Simulation summary

Formula & Symmetry & System & Functional & Remark & Result \\
\hline
InGa2P2Sb & Imm2 & (100) surface, 8.1 Å film & DFT-PBEsol & - & calculated VBM–CBM gap 0.69 eV \\
(101̄0) Zr₃O surface & R3̄c & film 4.8 angstroms in thickness & optPBE-vdW & doubtful: it includes the strain energy of another functional's geometry & surface energy γ 1.84 J m-2 \\
Ti₃Te & Pm3̄n & - & SG4 & - & ΔEf -0.45 eV/atom \\
Mo₇Ag & C2/m & Zn-for-Ag substitution, substitution level 1/4 & DFT-PBEsol & - & density of electronic states g(E) within roughly 0.4 eV on either side of the Fermi level 0.715 states/eV per atom \\
(100) ThAu₂Si₂ surface & I4/mmm & film 4.3 angstroms in thickness & MS0 & - & density of electronic states g(E) within roughly 0.2 eV on either side of the Fermi level 0.448 states/eV per atom \\
Nb₂IrRh & P4/mmm & - & LDA (VWN) & - & density of electronic states g(E) within roughly 0.4 eV on either side of the Fermi level 0.842 states/eV per atom \\
YAuSi & P31m & neutral Si vacancy defect (next to 6 Au and 3 Y), supercell size: 27 atoms & TM & - & density of electronic states g(E) within roughly 0.4 eV on either side of the Fermi level 0.308 states/eV per atom \\
FeCo8 & I4/mmm & (100) surface, 3.7 Å film & DFT-HSE06 & doubtful: it includes the strain energy of another functional's geometry & surface energy γ 2.30 J m-2 \\
Nb₃Rh & P4/mmm & W-for-Nb substitution (next to 8 Nb), substitution level 1/24 & r2SCAN+SOC & doubtful: it includes the strain energy of another functional's geometry & ΔE_sub 0.26 eV \\
CaAgSb & Pnma & (010) surface, 9.1 Å film & DFT-PBEsol & - & surface energy γ 0.83 J m-2 \\
GaAl4B3P8 & Cm & - & r2SCAN+D3(BJ) & doubtful: it includes the strain energy of another functional's geometry & ΔEf -0.36 eV/atom \\
Cd₄SnS₄Se & Cm & neutral Cd vacancy defect (site 4 of 4), supercell size: 30 atoms & DFT-r2SCAN & - & density of electronic states g(E) within roughly 0.4 eV on either side of the Fermi level 0.150 states/eV per atom \\
Zr₄NiSn & P4/mcc & - & DFT (LDA) & - & density of electronic states g(E) within roughly 0.4 eV on either side of the Fermi level 1.228 states/eV per atom \\
Cd4S3Se & P-4m2 & In substituting for Cd (next to 2 S and 2 Se), 1 in 16 & vdW-DF-C09 & - & ΔE_sub 0.68 eV \\
CaFeTaO₅ & C2/c & neutral Fe-on-Ca antisite, supercell size: 32 atoms & DFT (LDA) & - & total spin magnetic moment of the cell 4 Bohr magnetons; largest on-site spin moment 3.711 Bohr magnetons \\
PbCu₂O₂ & I4₁/amd & - & DFT-HSE06 & - & density 8.019 g cm⁻³; mean NN distance 1.973 Å; cell length a 5.532 Å; lattice parameter c 9.915 Å; average distance d_avg from Pb to the 6 nearest atoms 2.679 Å \\